DFT-r2SCAN predicts that migration of the Mo interstitial in Ti2AlN (P6_3/mmc) (remark: not checked against measurements) has a migration barrier (within the (001) plane) of 0.39 eV and a solution energy at the highest saddle (against bulk Mo) of 3.57 eV. scalar-relativistic r2SCAN gives an isolated pair of neutral He and Cr atoms (lowest electronic state found, spin-unrestricted) a net number of unpaired spins (0.05 Å apart) of 4, a net number of unpaired spins (0.07 Å apart) of 4, a net number of unpaired spins (0.1 Å apart) of 4, a net number of unpaired spins (0.125 Å apart) of 4, a net number of unpaired spins (0.15 Å apart) of 4 and a net number of unpaired spins (0.2 Å apart) of 2. one-shot HSE06 on r2SCAN+rVV10 orbitals and geometries predicts that an unsupported (100) slab of rutile TiO2 (space group P42/mnm) containing 6 cation layers (2×2 slab, 3 NH replacing as many O per surface per 54 Å² cell) (remark: this method missed its lab check; sensitive to the arrangement of H; the k-mesh can miss a band edge) has an ionisation energy (from the bulk band edge, face with the higher vacuum level) of 6.92 eV and an ionisation energy (from the bulk band edge, face with the lower vacuum level) of 6.89 eV. r2SCAN+rVV10 gives a shorted capacitor of polar (Pca21) ZrO2 (001) between W(110) electrodes (6 cation planes thick, bcc W strained to fit the film, abrupt single-domain model, polarization counted from cubic fluorite) (remark: not checked against measurements; the film is so thin that its interfaces distort its middle) an out-of-plane polarization in the film's middle as a share of the bulk's of 105 %. r2SCAN with a full core hole gives the O atom (of those within 4 Å) whose 1s level changes most at an O vacancy (charge 0) in amorphous 1:3:6 indium-gallium-zinc oxide (remark: such values missed their lab check; a learned potential made the glass; some sites may ionize in a larger cell; some sites include a lasting rearrangement of the glass) an onset of the O K-edge absorption (where the cross-section reaches 0.25 Mb, with 1 eV broadening, calibrated to ZnO's measured peak, mean over 17 sites) of 531.93 eV, an onset of the O K-edge absorption (where the cross-section reaches 0.25 Mb, with 1 eV broadening, calibrated to ZnO's measured peak, lowest of 17 sites) of 530.66 eV, an onset of the O K-edge absorption (where the cross-section reaches 0.25 Mb, with 1 eV broadening, calibrated to ZnO's measured peak, highest of 17 sites) of 532.98 eV, a scatter (1σ) of the onset of the O K-edge absorption (over 17 sites) of 0.63 eV, an onset of the O K-edge absorption (where the cross-section reaches 0.25 Mb, with 1 eV broadening, calibrated to ZnO's measured peak, mean over the 3 sites where it's bonded to 2 Ga and 1 Zn) of 532.46 eV and an onset of the O K-edge absorption (where the cross-section reaches 0.25 Mb, with 1 eV broadening, calibrated to ZnO's measured peak, mean over the 6 sites where it's bonded to 1 Ga and 3 Zn) of 532.08 eV. scalar-relativistic r2SCAN predicts that a single gas-phase pair of neutral Kr and W atoms (lowest state found, φ defined by V(r) = (Z_1Z_2e²/4πε_0r)φ(r)) (remark: not checked against measurements; lacks spin-orbit coupling, which matters here) has a screening function (1.1 Å apart) of 0.00413, a screening function (1.2 Å apart) of 0.00297, a screening function (1.3 Å apart) of 0.00216, a screening function (1.4 Å apart) of 0.00157, a screening function (1.5 Å apart) of 0.00113 and a screening function (1.6 Å apart) of 0.000810. transition-state theory on optB88-vdW//r2SCAN+rVV10 gives the reaction Ta(NtBu)(NMe2)3 → Ta(NMe2)3* + NtBu* (Ta(NtBu)(NMe2)3 = (tert-butylimido)tris(dimethylamido)tantalum) on clean Ru(0001) surface (1.01 nm² periodic slab, gas held at 10 Pa) (remark: r2SCAN+rVV10 missed its lab check on sticking probabilities; crowded by its periodic images; the product can fall back, so it assumes a further step that takes 1 s; with estimated vibrations) a log10 of the net rate per site in s⁻¹, ignoring competing reactions (150 °C) of -0.9, a log10 of the net rate per site in s⁻¹, ignoring competing reactions (250 °C) of -0.5, a log10 of the net rate per site in s⁻¹, ignoring competing reactions (350 °C) of -0.3 and a log10 of the net rate per site in s⁻¹, ignoring competing reactions (450 °C) of -0.1. DFT-r2SCAN predicts that Ru on Cu's site in Cu2O (Pn-3m) has a Bader charge of the Ru atom (defect charge +1) of 0.58 e, a Bader charge of the Ru atom (defect charge 0) of 0.43 e and a Bader charge of the Ru atom (defect charge -1) of 0.29 e. PBEsol on HSE06 geometries gives Mg on Si's site in diamond cubic Si (Fd-3m) (charge -1, spin 1/2, about C3v symmetry, nucleus: Si with 4 Si at 2.32 to 2.36 Å, 2.32 Å from the atom with the most spin, mean of 3 alike) a net spin on the atom (in its Voronoi cell) of 0.023 electrons. scalar-relativistic ωB97M-V predicts that a single gas-phase pair of neutral In and Lu atoms (spin treatment: unrestricted, state: lowest found) (remark: unlike r2SCAN's) has a net number of unpaired spins (0.6 Å apart) of 4, a net number of unpaired spins (1.1 Å apart) of 2 and a net number of unpaired spins (1.4 Å apart) of 2. harmonic transition-state theory on rev-vdW-DF2 gives the reaction Ti(CH3CH(CH3)O)3N* + H* → Ti(CH3CH(CH3)O)2N* + CH3CH(CH3)OH* on N/Ti-terminated TiN(100) (remark: this method missed its lab check on barriers; the saddle is only one stage's, and another may be higher; DFT didn't follow the whole path) a log10 of the forward rate constant in s⁻¹ (200 °C, per site at unit coverages) of -1.7, a log10 of the forward rate constant in s⁻¹ (300 °C, per site at unit coverages) of 0.9, a log10 of the forward rate constant in s⁻¹ (400 °C, per site at unit coverages) of 2.6 and a log10 of the backward rate constant in s⁻¹ (300 °C, per site at unit coverages) of 9.0. r2SCAN with semicore states predicts that an O atom (bonded to 2 In and 1 Ga at 1.85 to 2.10 Å) in InGaZnO4 in the amorphous phase (quenched structure 2, no defects) (remark: such values missed their lab check; a learned potential made the glass) has a quadrupole coupling C_Q of ¹⁷O of 5.43 MHz.